| crystal | case | method | remark | result |
|---|---|---|---|---|
| unpassivated clean GaN(101̄0) surface | reaction GeH4(g) → GeH3* + H* (dissociative adsorption; GeH3 goes to the N atom and H to the Ga atom) at two top atoms that face each other across a trough (bare Ga and bare N), 1.32 nm² surface cell | transition-state theory on rev-vdW-DF2//r2SCAN+rVV10 | r2SCAN+rVV10 missed its lab check on barriers | log10 of the gas-surface reaction rate in s⁻¹ per free site at a reactant gas pressure of 1 Torr and 700 °C 2.9; log10 of the gas-surface reaction rate in s⁻¹ per free site at a reactant gas pressure of 1 Torr and 900 °C 2.9; log10 of the gas-surface reaction rate in s⁻¹ per free site at a reactant gas pressure of 1 Torr and 1100 °C 3.0; log10[k(700 °C)/s⁻¹], starting from the adsorbed state 10.4; log10[k(900 °C)/s⁻¹], starting from the adsorbed state 10.6; log10[k(1100 °C)/s⁻¹], starting from the adsorbed state 10.8 |
| H-terminated Ge(001)-(2×1) except at the reaction site | reaction SiHCl3(g) → SiHCl2* + Cl* (dissociative adsorption; SiHCl2 goes to the Ge atom and Cl to the Sn atom) at neighbouring atoms of two dimers in one row (bare Ge and bare Sn), 2.56 nm² surface cell | transition-state theory on HSE06-D3(BJ)//r2SCAN+rVV10 with a ωB97M-V cluster correction | r2SCAN+rVV10 missed its lab check on barriers | log10 of the gas-surface reaction rate in s⁻¹ per free site at a reactant gas pressure of 1 Torr and 300 °C 1.4; log10 of the gas-surface reaction rate in s⁻¹ per free site at a reactant gas pressure of 1 Torr and 400 °C 1.3; log10 of the gas-surface reaction rate in s⁻¹ per free site at a reactant gas pressure of 1 Torr and 500 °C 1.3; log10[k(300 °C)/s⁻¹], starting from the adsorbed state 7.3; log10[k(400 °C)/s⁻¹], starting from the adsorbed state 7.9; log10[k(500 °C)/s⁻¹], starting from the adsorbed state 8.4 |
| H-terminated Ge(001)-(2×1) except at the reaction site | reaction Ge2H6(g) → GeH3* + GeH3* (dissociative adsorption; GeH3 goes to the Ge atom and GeH3 to the P atom) at the two atoms of one dimer (bare Ge and bare P), 2.56 nm² surface cell | transition-state theory on HSE06-D3(BJ)//r2SCAN+rVV10 | r2SCAN+rVV10 missed its lab check on barriers | log10 of the gas-surface reaction rate in s⁻¹ per free site at a reactant gas pressure of 1 Torr and 300 °C 0.0; log10 of the gas-surface reaction rate in s⁻¹ per free site at a reactant gas pressure of 1 Torr and 400 °C 0.4; log10 of the gas-surface reaction rate in s⁻¹ per free site at a reactant gas pressure of 1 Torr and 500 °C 0.6; log10[k(300 °C)/s⁻¹], starting from the adsorbed state 6.5; log10[k(400 °C)/s⁻¹], starting from the adsorbed state 7.4; log10[k(500 °C)/s⁻¹], starting from the adsorbed state 8.1 |
| otherwise H-covered 2×1 surface of 3C-SiC(001) | reaction H(g) + NH2* → NH* + H2(g) (abstraction by a radical) at a surface Si atom, next to an H-covered Si atom, in-plane cell area 1.52 nm² | transition-state theory on HSE06-D3(BJ)//r2SCAN+rVV10 | r2SCAN+rVV10 missed its lab check on barriers | log10 of the gas-surface reaction rate in s⁻¹ per free site at a reactant gas pressure of 1 Torr and 1100 °C 3.4; log10 of the gas-surface reaction rate in s⁻¹ per free site at a reactant gas pressure of 1 Torr and 1350 °C 3.6; log10 of the gas-surface reaction rate in s⁻¹ per free site at a reactant gas pressure of 1 Torr and 1600 °C 3.8 |
| α-cristobalite SiO₂(101) at a hydroxyl coverage of 4.9 nm⁻² (one OH per silanol Si) | reaction O-Si(SiCl3)Cl(OH)* + H2O → O-Si(SiCl3)(OH)2* + HCl (co-reactant's ligand exchange; following O-H* + Si2Cl6 → O-Si(SiCl3)Cl2* + HCl and then O-Si(SiCl3)Cl2* + H2O → O-Si(SiCl3)Cl(OH)* + HCl; the grafted Si is bonded to one O of the surface; SiCl3 = trichlorosilyl), 1.63 nm² supercell | transition-state theory on HSE06-D3(BJ)//r2SCAN+rVV10 with a CCSD(T) cluster correction | r2SCAN+rVV10 missed its lab check on barriers; a higher saddle may lie on the way; a lower path may exist | log10 of the pseudo-first-order rate constant (s⁻¹) for reaction of a free site with the gas at 1 Torr and 100 °C -8.0; log10 of the pseudo-first-order rate constant (s⁻¹) for reaction of a free site with the gas at 1 Torr and 200 °C -6.1; log10 of the pseudo-first-order rate constant (s⁻¹) for reaction of a free site with the gas at 1 Torr and 300 °C -4.9; log10 of the pseudo-first-order rate constant (s⁻¹) for reaction of a free site with the gas at 1 Torr and 400 °C -4.1; base-10 log of the elementary-step rate constant, in s⁻¹, from the adsorbed initial state at 100 °C -6.4; base-10 log of the elementary-step rate constant, in s⁻¹, from the adsorbed initial state at 200 °C -2.6 |
| H/Si₀.₅Ge₀.₅(100)-(2×1) at a coverage of one H on each dimer atom | etch step (*Si)Si(OH)3 + H2O(g) → *SiH + Si(OH)4(g) (H2O breaking the last Si-Si back bond; once the site has reacted with 2 H2O), site: Si, initial bonds (Å): O 1.63, O 1.64, O 1.64, Si 2.35, bond broken: 2.35 Å, cell area: 1.22 nm² | transition-state theory on HSE06-D3(BJ)//r2SCAN+rVV10 with a ωB97M-V cluster correction | r2SCAN+rVV10 missed its lab check on barriers; one random arrangement of the alloy | log₁₀[r(1 Torr, 25 °C)/s⁻¹] for reaction from the gas phase (r per free site) -14.4; log₁₀[r(1 Torr, 250 °C)/s⁻¹] for reaction from the gas phase (r per free site) -7.4; log₁₀[r(1 Torr, 600 °C)/s⁻¹] for reaction from the gas phase (r per free site) -3.6; log base 10 of the per-second reaction rate constant of the adsorbed species at 25 °C -9.8; log base 10 of the per-second reaction rate constant of the adsorbed species at 250 °C -0.5; log base 10 of the per-second reaction rate constant of the adsorbed species at 600 °C 4.4 |
| bare zinc-blende ZnS(110) | etch step HCl(g) → Cl (on 1 Zn) + H (on 1 S), with the surface's Zn-S parted (HCl splitting its H-Cl bond, starting over Zn and S), 1.22 nm² surface cell | transition-state theory on rev-vdW-DF2//r2SCAN+rVV10 | not checked against measurements; a lower path may exist | log₁₀[r(1 Torr, 25 °C)/s⁻¹] for reaction from the gas phase (r per free site) 1.8; log₁₀[r(1 Torr, 250 °C)/s⁻¹] for reaction from the gas phase (r per free site) 2.2; log₁₀[r(1 Torr, 600 °C)/s⁻¹] for reaction from the gas phase (r per free site) 2.6; log base 10 of the per-second reaction rate constant of the adsorbed species at 25 °C 3.3; log base 10 of the per-second reaction rate constant of the adsorbed species at 250 °C 7.5; log base 10 of the per-second reaction rate constant of the adsorbed species at 600 °C 9.7 |
| surface-fluorinated monoclinic ZrO₂(1̄11) (F coverage: 18.0 atoms/nm²) | ligand transfer F* + AlCl2(CH3) → Cl* + AlFCl(CH3), which hands Cl to a top Zr atom (originally bonded to 5 F and 3 O), 1.33 nm² surface cell | transition-state theory on rev-vdW-DF2//r2SCAN+rVV10 | r2SCAN+rVV10 missed its lab check on barriers; a higher saddle may lie on the way; the barrier may be largely the molecule's release from another site; the products lie above the transition state; the starting site has a lower form; the surface is metastable, as it has a lower form | log10 of the rate of passing over the activation barrier in s⁻¹ per available site, gas reactant at 1 Torr, 350 °C 4.3; log10 of the kinetic constant in s⁻¹ for the adsorbed molecule passing over the barrier at 150 °C 6.8; log10 of the kinetic constant in s⁻¹ for the adsorbed molecule passing over the barrier at 250 °C 7.9; log10 of the kinetic constant in s⁻¹ for the adsorbed molecule passing over the barrier at 350 °C 8.6 |